B2 ScAg (Pm-3m) by r2SCAN -> near-Fermi-level density of states (DOS, window half-width ≈ 0.2 eV) 0.710 states/eV per atom, mean magnitude of the group velocity on the Fermi surface 5.266 10⁵ m/s
Al₅Cu₃IrNi (P4mm, No. 99) by r2SCAN -> near-Fermi-level density of states (DOS, window half-width ≈ 0.2 eV) 0.285 states/eV per atom, modulus of rigidity (Hill average) 61.11 GPa, modulus of elasticity (Hill average) 162.8 GPa, elastic tensor component C11 204.2 GPa, elastic tensor component C12 137.0 GPa, elastic tensor component C13 149.9 GPa
Au₆MgTa (P4/mmm, No. 123) by rev-vdW-DF2 -> near-Fermi-level density of states (DOS, window half-width ≈ 0.2 eV) 0.634 states/eV per atom
zincblende CoN by MS-PBEl -> near-Fermi-level density of states (DOS, window half-width ≈ 0.2 eV) 0.757 states/eV per atom, mean magnitude of the group velocity on the Fermi surface 4.692 10⁵ m/s
Ni (Fm-3m), +0.75% uniaxial strain along [111] by vdW-DF-cx -> near-Fermi-level density of states (DOS, window half-width ≈ 0.2 eV) 1.707 states/eV per atom, mean magnitude of the group velocity on the Fermi surface 2.803 10⁵ m/s, spin polarization near EF -80.05 %, highest spin magnetic moment among all atomic sites 0.622 μ_B, E_strain 0.882 meV/atom, uniaxial stress (+ tensile, − compressive) 3.008 GPa [experiment: unstrained Ni (fcc, Fm-3m): ordered moment = 0.6 μB (for Ni, 0 K, neutron diffraction)]
Al₂CoRh₂ (I4/mmm, No. 139) by r2SCAN -> near-Fermi-level density of states (DOS, window half-width ≈ 0.2 eV) 0.426 states/eV per atom, spin polarization near EF -35.38 %, highest spin magnetic moment among all atomic sites 2.191 μ_B
BaNiO₅PdY (P4mm, No. 99) by PBEsol -> near-Fermi-level density of states (DOS, window half-width ≈ 0.2 eV) 0.293 states/eV per atom
AgZn₆Zr (P4/mmm, No. 123) by r2SCAN -> near-Fermi-level density of states (DOS, window half-width ≈ 0.2 eV) 0.279 states/eV per atom
PSb₂Sc₄Si (P3̄m1, No. 164) by r2SCAN -> near-Fermi-level density of states (DOS, window half-width ≈ 0.2 eV) 0.349 states/eV per atom, modulus of rigidity (Hill average) 36.05 GPa, modulus of elasticity (Hill average) 93.82 GPa, elastic tensor component C11 101.7 GPa, elastic tensor component C12 56.29 GPa, elastic tensor component C13 67.70 GPa
Cr₂Ge₂NbZr (P4mm, No. 99) by v2-sregTM -> near-Fermi-level density of states (DOS, window half-width ≈ 0.2 eV) 1.058 states/eV per atom, spin polarization near EF 33.91 %, highest spin magnetic moment among all atomic sites 0.419 μ_B
Ca2Ir4InSi3 (P-4m2) by vdW-DF3-opt2 -> near-Fermi-level density of states (DOS, window half-width ≈ 0.2 eV) 0.405 states/eV per atom
Nb₅Pd (Cmmm, No. 65) by rVV10 -> near-Fermi-level density of states (DOS, window half-width ≈ 0.2 eV) 0.865 states/eV per atom